Simulation summary

DFT-PBEsol run on BaAu (P63/mmc) (remark: doubtful) finished: basal-plane ρλ = 28.79 10⁻¹⁶ Ω m²
DFT-PBEsol run on Ga₄As₃Bi (P4̄3m) (remark: without LO-TO splitting) finished: highest-frequency Γ mode without LO–TO splitting = 241 cm-1
r²SCANh run on ordered In₀.₆Al₀.₄P₀.₆As₀.₄ (Imm2) finished: computed min. direct gap = 2.000 eV
HISS run on BaScSiF (P4/nmm), (100) plane strained biaxially by +1.5%, remaining dimensions unchanged (remark: without LO-TO splitting) finished: highest-frequency Γ mode without LO–TO splitting = 321 cm-1
DFT-PBEsol run on WC-type ZrS, (101̄0) plane strained biaxially by +2%, remaining dimensions unchanged finished: density of states within about 0.2 eV of the Fermi energy = 0.111 states/eV per atom, strain energy = 15.31 meV per atom, half-trace of the in-plane stress tensor (compression negative) = 6.829 GPa
HSE12s run on TiWVC₃ (P3m1), biaxially strained by +1% in the (101̄0) plane finished: average volume per atom = 10 Å^3/atom
evGW0@PBEsol run on ordered Mg₀.₅Hg₀.₅S (R3̄m) finished: computed min. direct gap = 3.539 eV
DFT (LDA) run on Hf2PdPt3 (P4mm) finished: density of states within about 0.2 eV of the Fermi energy = 0.568 states/eV per atom